Calculated properties

At the DFT (PBE) level, tetragonal GaAl2 in I4/mmm (at p = 7.5 GPa) shows an electronic density of states near the Fermi level (within about 0.2 eV) of 0.373 states/eV per atom.